{"compound": "HfO2 (100) [P42/nmc] (distorted by relaxation) on top of TiN (100) [Fm-3m]", "method": "r2SCAN+rVV10", "remark": "this method missed its lab check", "static permittivity of the film's bulk crystal along the normal": 89.9, "electronic permittivity of the film's bulk crystal along the normal": 4.92}
{"compound": "Al2O3 (0001) [R-3c] on top of Pd (111) [Fm-3m]", "method": "r2SCAN+rVV10", "remark": "this method missed its lab check", "static permittivity of the film's bulk crystal along the normal": 11.2, "electronic permittivity of the film's bulk crystal along the normal": 3.08}
{"compound": "Ga2O3 (0001) [R-3c] on top of Au (111) [Fm-3m]", "method": "r2SCAN+rVV10", "remark": "this method missed its lab check", "static permittivity of the film's bulk crystal along the normal": 17.9, "electronic permittivity of the film's bulk crystal along the normal": 3.95}
{"compound": "LaOF (001) [P4/nmm] on top of TiN (100) [Fm-3m]", "method": "r2SCAN+rVV10", "remark": "this method missed its lab check", "static permittivity of the film's bulk crystal along the normal": 10.7, "electronic permittivity of the film's bulk crystal along the normal": 3.15}
{"compound": "Mg(OH)2 (0001) [P-3m1] on top of Ir (111) [Fm-3m]", "method": "r2SCAN+rVV10", "remark": "this method missed its lab check", "static permittivity of the film's bulk crystal along the normal": 4.10, "electronic permittivity of the film's bulk crystal along the normal": 2.56}
{"compound": "P42/nmc HfO2(100), distorted by relaxation, on Pm-3m RuAl(110)", "method": "r2SCAN+rVV10", "remark": "this method missed its lab check", "static permittivity of the film's bulk crystal along the normal": 89.9, "electronic permittivity of the film's bulk crystal along the normal": 4.92}
{"compound": "ScAl3N4 (010) [Cm] on top of Au (111) [Fm-3m]", "method": "r2SCAN+rVV10", "remark": "this method missed its lab check", "static permittivity of the film's bulk crystal along the normal": 9.08, "electronic permittivity of the film's bulk crystal along the normal": 4.82}
{"compound": "HfO2 (110) [Pca21] on top of FeCo (110) [Pm-3m]", "method": "r2SCAN+rVV10", "remark": "this method missed its lab check", "static permittivity of the film's bulk crystal along the normal": 20.6, "electronic permittivity of the film's bulk crystal along the normal": 4.78}
{"compound": "Nb2O5 (100) [C2/c] on top of Ru (0001) [P63/mmc]", "method": "r2SCAN+rVV10", "remark": "this method missed its lab check", "static permittivity of the film's bulk crystal along the normal": 39.3, "electronic permittivity of the film's bulk crystal along the normal": 5.78}
{"compound": "Al2O3 (0001) [R-3c] on top of RuAl (111) [Pm-3m]", "method": "r2SCAN+rVV10", "remark": "this method missed its lab check", "static permittivity of the film's bulk crystal along the normal": 11.2, "electronic permittivity of the film's bulk crystal along the normal": 3.08}
{"compound": "CaZrO3 (010) [Pnma] on top of MoN (10-10) [P63mc]", "method": "r2SCAN+rVV10", "remark": "this method missed its lab check", "static permittivity of the film's bulk crystal along the normal": 49.4, "electronic permittivity of the film's bulk crystal along the normal": 4.23}
{"compound": "ZrO2 (110) [P21/c] on top of Ag (100) [Fm-3m]", "method": "r2SCAN+rVV10", "remark": "this method missed its lab check", "static permittivity of the film's bulk crystal along the normal": 21.6, "electronic permittivity of the film's bulk crystal along the normal": 5.01}
{"compound": "I41/amd HfSiO4(101) on Fm-3m Rh(100)", "method": "r2SCAN+rVV10", "remark": "this method missed its lab check", "static permittivity of the film's bulk crystal along the normal": 11.4, "electronic permittivity of the film's bulk crystal along the normal": 3.77}
{"compound": "Pnma LaLuO3(100) on Fm-3m VN(100)", "method": "r2SCAN+rVV10", "remark": "this method missed its lab check", "static permittivity of the film's bulk crystal along the normal": 25.0, "electronic permittivity of the film's bulk crystal along the normal": 4.44}
{"compound": "Al2O3 (0001) [R-3c] on top of Ta (111) [Im-3m]", "method": "r2SCAN+rVV10", "remark": "this method missed its lab check", "static permittivity of the film's bulk crystal along the normal": 11.2, "electronic permittivity of the film's bulk crystal along the normal": 3.08}
{"compound": "ZnGa2O4 (110) [Fd-3m] on top of FeCo (110) [Pm-3m]", "method": "r2SCAN+rVV10", "remark": "this method missed its lab check", "static permittivity of the film's bulk crystal along the normal": 10.5, "electronic permittivity of the film's bulk crystal along the normal": 3.87}
{"compound": "SrZrO3 (101) [Pnma] on top of Pd (100) [Fm-3m]", "method": "r2SCAN+rVV10", "remark": "this method missed its lab check", "static permittivity of the film's bulk crystal along the normal": 32.9, "electronic permittivity of the film's bulk crystal along the normal": 4.27}
{"compound": "HfZrO4 (001) [P-1] on top of Rh (100) [Fm-3m]", "method": "r2SCAN+rVV10", "remark": "this method missed its lab check", "static permittivity of the film's bulk crystal along the normal": 15.5, "electronic permittivity of the film's bulk crystal along the normal": 4.53}
{"compound": "Zr3GeO8 (101) [I-42m] on top of Al (111) [Fm-3m], which rearranged", "method": "r2SCAN+rVV10", "remark": "this method missed its lab check", "static permittivity of the film's bulk crystal along the normal": 24.4, "electronic permittivity of the film's bulk crystal along the normal": 4.86}
{"compound": "Nb2O5 (100) [C2/c] on top of MoN (11-20) [P63mc]", "method": "r2SCAN+rVV10", "remark": "this method missed its lab check", "static permittivity of the film's bulk crystal along the normal": 39.3, "electronic permittivity of the film's bulk crystal along the normal": 5.78}
{"compound": "P4/nmm LaOBr(001) on Fm-3m NiSi2(110)", "method": "r2SCAN+rVV10", "remark": "this method missed its lab check", "static permittivity of the film's bulk crystal along the normal": 11.1, "electronic permittivity of the film's bulk crystal along the normal": 4.27}
{"compound": "Fm-3m SrF2(111) on P63/mmc Co(0001)", "method": "r2SCAN+rVV10", "remark": "this method missed its lab check", "static permittivity of the film's bulk crystal along the normal": 6.49, "electronic permittivity of the film's bulk crystal along the normal": 2.18}
{"compound": "HfO2 (100) [P42/nmc] (distorted by relaxation) on top of InSe monolayer", "method": "r2SCAN+rVV10", "remark": "this method missed its lab check", "static permittivity of the film's bulk crystal along the normal": 89.9, "electronic permittivity of the film's bulk crystal along the normal": 4.92}
{"compound": "HfZrO4 (001) [P-1] on top of Cu (100) [Fm-3m]", "method": "r2SCAN+rVV10", "remark": "this method missed its lab check", "static permittivity of the film's bulk crystal along the normal": 15.5, "electronic permittivity of the film's bulk crystal along the normal": 4.53}
{"compound": "BaF2 (110) [Fm-3m] on top of SrRuO3 (100) [Pnma]", "method": "r2SCAN+rVV10", "remark": "this method missed its lab check", "static permittivity of the film's bulk crystal along the normal": 7.33, "electronic permittivity of the film's bulk crystal along the normal": 2.30}
{"compound": "CaZrO3 (001) [Pnma] on top of NiAl (110) [Pm-3m]", "method": "r2SCAN+rVV10", "remark": "this method missed its lab check", "static permittivity of the film's bulk crystal along the normal": 29.0, "electronic permittivity of the film's bulk crystal along the normal": 4.29}
{"compound": "HfZrO4 (001) [P21] on top of ZrN (100) [Fm-3m]", "method": "r2SCAN+rVV10", "remark": "this method missed its lab check", "static permittivity of the film's bulk crystal along the normal": 19.9, "electronic permittivity of the film's bulk crystal along the normal": 4.82}
{"compound": "CaZrO3 (100) [Pnma] on top of Ir (100) [Fm-3m]", "method": "r2SCAN+rVV10", "remark": "this method missed its lab check", "static permittivity of the film's bulk crystal along the normal": 28.4, "electronic permittivity of the film's bulk crystal along the normal": 4.32}
{"compound": "SrF2 (110) [Fm-3m] on top of Ag (110) [Fm-3m]", "method": "r2SCAN+rVV10", "remark": "this method missed its lab check", "static permittivity of the film's bulk crystal along the normal": 6.49, "electronic permittivity of the film's bulk crystal along the normal": 2.18}
{"compound": "BN (110) [F-43m] on top of IrO2 (100) [P42/mnm]", "method": "r2SCAN+rVV10", "remark": "this method missed its lab check", "static permittivity of the film's bulk crystal along the normal": 6.94, "electronic permittivity of the film's bulk crystal along the normal": 4.47}
{"compound": "Ga2O3 (0001) [R-3c] on top of graphene", "method": "r2SCAN+rVV10", "remark": "this method missed its lab check", "static permittivity of the film's bulk crystal along the normal": 17.9, "electronic permittivity of the film's bulk crystal along the normal": 3.95}
{"compound": "P42/mnm MgF2(100) on monolayer MoS2", "method": "r2SCAN+rVV10", "remark": "this method missed its lab check", "static permittivity of the film's bulk crystal along the normal": 5.29, "electronic permittivity of the film's bulk crystal along the normal": 1.96}